Mn₂Co₂Al₇ in C2/m, #12 / DFT-r2SCAN / largest spin moment within a sphere: 2.65 μB
Fe₅B₂ in Cmmm, #65 / r2SCAN with spin–orbit coupling / magnetic anisotropy constant: 0.68 MJ/m³ / magnetic anisotropy energy: 0.058 meV per magnetic atom / magnetic anisotropy field: 0.82 T / magnetic hardness parameter: 0.44 / bound on the energy product: 830 kJ/m³ / spin magnetisation: 2.09 T
Ba4RhAg in C2/c / DFT-r2SCAN / volume: 41.4 Å³ per atom
ThAu₂Al₂ in P4/nmm, #129 / DFT-r2SCAN / resistivity times mean free path along worst axis: 28.0 ×10⁻¹⁶ Ω m²
KTlAgCl3 in P21/m / r2SCAN+rVV10 shifted to the HSE06 gap / onset of direct absorption at 1 per μm: 3.75 eV / computed onset above band gap: 0.25 eV / onset of direct absorption at 10 per μm: 4.89 eV / direct absorption at 589 nm: 0.00 per μm / efficiency of an ideal solar cell 0.5 μm thick by direct absorption: 0.5 %
C₉H₉Br₃N₂O₃ in P1̄, #2 / r2SCAN+rVV10 / gap slope with pressure: -76.5 meV/GPa / computed gap slope with log volume: 0.92 eV / computed least direct gap slope with log volume: 0.68 eV / hydrostatic bulk modulus: 12.0 GPa
CuP15 in P-1 / r2SCAN+rVV10 / volume: 19.6 Å³ per atom
Rb4CdBr6 in R-3c / r2SCAN+rVV10 / mean Bader basin volume (Rb): 28.4 Å³ / mean Bader basin volume (Cd): 17.1 Å³ / mean Bader basin volume (Br): 41.0 Å³
LaAg₂BiS₄ in P2/m, #10 / DFT-HSE06 / computed least direct gap: 1.81 eV / computed band gap with spin-orbit coupling: 1.04 eV / computed least direct gap with spin-orbit coupling: 1.56 eV
Sr₂OIBr in C2/m, #12 / r2SCAN+rVV10 / volume: 32.3 Å³ per atom
CaCeO₂Te in I4mm, #107 / DFT-r2SCAN / mean Bader charge (Ca): 1.55 e / mean Bader charge (Ce): 2.16 e / mean Bader charge (O): -1.28 e / mean Bader charge (Te): -1.15 e
Bi2IrS4Br in C2/m / r2SCAN+rVV10 / formation energy: -0.50 eV per atom